formula  symmetry  system  functional  result
MgCd$_{3}$S$_{3}$Se  #160  -  DFT (PBE)  unit-cell parameter a 4.203 Å; c-axis lattice parameter 41.08 Å
InGaPAs  #160  substitutional zinc impurity at the indium site (Zn$_\text{In}$), 25% Zn substitution  DFT (PBE)  unit-cell parameter a 4.094 Å; c-axis lattice parameter 20.07 Å; mean dopant-site bond length (CN = 4) 2.429 Å; volume change per atom -3.423 %
2H-Si$_{0.5}$Ge$_{0.5}$  -  substitutional arsenic impurity at the germanium site (As$_\text{Ge}$), 25% As substitution  DFT (r2SCAN)  unit-cell parameter a 3.969 Å; c-axis lattice parameter 6.295 Å; mean dopant-site bond length (CN = 4) 2.405 Å; volume change per atom 0.866 %
NiCuAl  #216  -  DFT (PBE)  unit-cell parameter a 5.579 Å; theoretical density 5.708 g/cm3; mean distance to the closest neighbouring atom 2.416 Å; minimum atomic pair distance r$_{min}$ 2.416 Å
α-quartz GeO2  P3121  N substituting for O, 1 in 18  DFT (PBE)  unit-cell parameter a 5.078 Å; c-axis lattice parameter 5.767 Å; mean dopant-site bond length (CN = 2) 1.853 Å; volume change per atom 0.441 %
PdAu$_{2}$Cu$_{5}$  #123  -  DFT (PBE)  unit-cell parameter a 3.918 Å; c-axis lattice parameter 7.269 Å
hexagonal trisodium phosphide  -  substitutional tellurium impurity at the phosphorus site (Te$_\text{P}$), site fraction 1/6  DFT (r2SCAN)  unit-cell parameter a 5.000 Å; c-axis lattice parameter 9.024 Å; mean dopant-site bond length (CN = 11) 3.240 Å; volume change per atom 6.250 %
Cu3NF3  Pm-3m  C substituting for N, 1 in 4  DFT (PBEsol)  unit-cell parameter a 4.150 Å; mean dopant-site bond length (CN = 6) 2.015 Å; volume change per atom 0.200 %